Q: What does DFT (r2SCAN) give for a (100)-oriented surface of Nb8Mn (I4/mmm) (t_film = 4.8 Å)?
A: The electronic DOS in a window of about ±0.2 eV centered on the Fermi energy is 1.128 states/eV per atom.

Q: What does mBJ give for SrGaTaO5 (C2/c)?
A: The m_e* is 1.01 m_0.

Task: estimate the DFT (LDA) result for the (010) surface of AgGaS2 (Pna21) (7.9 Å film) (remark: doubtful: it includes the strain energy of another functional's geometry).
Answer: surface energy 0.50 J m⁻²

Q: What does BEEF-vdW give for a gold dopant on an iron site in Sc2FeCo3 (R-3m) (1 out of 4) (remark: doubtful: it includes the strain energy of another functional's geometry)?
A: The energy of substitution is 0.28 eV.

Q: What does optB88-vdW give for an atomically thin sheet of Mg2SeI2 (R-3m) (1-layer)?
A: The ionization energy is 6.23 eV.

Q: What does DFT-PBEsol give for a neutral native bismuth interstitial in Sc10Ga3Bi3 (P-62m) (32 atoms/cell)?
A: The electronic DOS in a window of about ±0.4 eV centered on the Fermi energy is 0.867 states/eV per atom.

Q: What does DFT (r2SCAN) give for a (010)-oriented surface of ordered Ge0.75Si0.25C (Cm) (t_film = 6.5 Å) (remark: doubtful: it includes the strain energy of another functional's geometry)?
A: The surface energy is 0.92 J m⁻².

Task: estimate the DFT (r2SCAN) result for the neutral aluminum vacancy (site 2 of 2) in Ti12NiAl3 (P4/mmm) (32 atoms/cell).
Answer: electronic DOS in a window of about ±0.4 eV centered on the Fermi energy 1.221 states/eV per atom

Task: estimate the hybrid DFT (HSE06) result for a (10-10)-oriented surface of V3Mo3Sb2 (R32) (t_film = 8.1 Å) (remark: doubtful: it includes the strain energy of another functional's geometry).
Answer: surface energy 2.14 J m⁻²

Task: estimate the DFT-PBEsol result for Al5N2PSb2 (Imm2).
Answer: electronic DOS in a window of about ±0.4 eV centered on the Fermi energy 0.221 states/eV per atom

Q: What does SevenNet-0 (machine-learned potential) give for Nb substituting for Zr in K2ZrTaO6 (Fm-3m) (1 in 4)?
A: The energy of substitution is -0.35 eV.

Q: What does rMS-RPBEl give for the (10-10) surface of Sc3Rh2In3 (P-62m) (19.2 Å film) (remark: doubtful: it includes the strain energy of another functional's geometry)?
A: The surface energy is 1.53 J m⁻².

Task: estimate the PBEsol+DMFT result for a vanadium dopant on a silicon site (site 1 of 3) in Fe11Si5 (Pm-3m) (dopant: V, 10%).
Answer: max. long-lived d moment (PM state) 2.338 Bohr magnetons and maximum short-time (τ = 0) d-shell moment 2.603 Bohr magnetons

Q: What does SevenNet-0+D3(BJ) (machine-learned potential) give for ZnCd4S4Se (P1)?
A: The volume is 24.6 Å3/atom.

Task: estimate the hybrid DFT (HSE06) result for a (10-10)-oriented surface of FrSnAs (P63mc) (t_film = 3.7 Å).
Answer: calculated band gap 0.93 eV

Q: What does DFT (r2SCAN) give for Sn2SiSeS3 (Cm)?
A: The calculated band gap is 1.01 eV.